{"formula": "hexagonal Ta2WVS8", "sg": "No. 187", "case": "substitutional Bi impurity at the Ta site (Bi_{Ta}), site fraction 1/6", "xc": "r²SCAN", "remark": "doubtful", "net spin moment of the cell [μB]": 4.824}
{"formula": "trigonal Rb2KTa2NbO9", "sg": "No. 156", "xc": "r²SCAN", "static permittivity": 44.3}
{"formula": "trigonal RbAgSiF6", "sg": "No. 149", "case": "neutral interstitial F (F_{i}), 27-atom cell, μi = μi(pure element)", "xc": "HSE", "remark": "doubtful: it includes the strain energy of another functional's geometry", "defect formation energy [eV]": -0.72}
{"formula": "monoclinic CsGaSe2", "sg": "No. 15", "case": "(001) facet, thickness t = 11.3 Å", "xc": "DFT-LDA", "remark": "doubtful: it includes the strain energy of another functional's geometry", "surface energy [J/m²]": 0.42}